r2SCAN+D3(BJ) predicts that S8 Ta1 V2 W1 [P3m1, No. 156] has a c13 of 8.43 GPa, a c33 of 51.35 GPa, a c44 of 12.33 GPa, a maximum local spin moment of 0.979 μ_B and a Poisson's ratio from the Hill-averaged bulk and shear moduli of 0.241.
OFR2 predicts that Ag4 Cd1 La5 [P4/mmm, No. 123] has a density of states within about 0.2 eV of the Fermi energy of 1.020 states/eV per atom.
r²SCAN gives Al5 Co1 Cu3 Ni1 [P4mm, No. 99] a formation enthalpy of -0.40 eV per atom.
r²SCAN gives ZnInPO [Pmc21] a calculated electronic band gap of 0.00 eV.
GGA-PBEsol predicts that Ge3 Sc5 [P6_3/mcm, No. 193] (+1.5% equibiaxial strain in (0001)) (remark: doubtful: the average over energy may be far from the value at the Fermi level itself, and can even change the other way) has a density of states within about 0.4 eV of the Fermi energy of 0.713 states/eV per atom.
HSE gives Ga2 Hf3 [P4/mbm, No. 127] (+3% equibiaxial strain in (001)) a V/N of 19.5 Å^3/atom.
GGA-PBEsol predicts that Pb2 S3 [C2/c, No. 15] has a formation enthalpy of -0.36 eV per atom.
r²SCAN gives Al1 Au5 [P4/mmm, No. 123] a unit-cell parameter a of 3.484 Å, a c lattice constant of 8.487 Å, a density ρ of 16.31 g/cm^3, an average nearest-neighbour interatomic distance of 2.756 Å, a shortest Au–neighbor distance in the first coordination shell of 2.684 Å and a first-shell Au bond distance (max.) of 3.484 Å.
r²SCAN gives ordered W0.5Mo0.5Pd2 [P4/mmm, No. 123] a unit-cell parameter a of 2.752 Å, a c lattice constant of 11.93 Å, a density ρ of 12.97 g/cm^3 and an average nearest-neighbour interatomic distance of 2.745 Å.
r²SCAN gives ordered CdSe0.125Te0.875 [Pmm2, No. 25] (in the Hg8SeTe7 lattice) a conduction-band effective mass of 0.09 mₑ.
MACE-MPA-0 (machine-learned potential) gives Co2 Fe3 Ni5 [P3m1, No. 156] a lowest zone-center optical phonon frequency (negative if imaginary) of 34.86 cm^-1.
GGA-PBEsol gives Cu2HgSiSeTe3 [P1] (remark: doubtful: the gap is so narrow that the bands may be crossed or inverted) a calculated electronic band gap of 0.13 eV.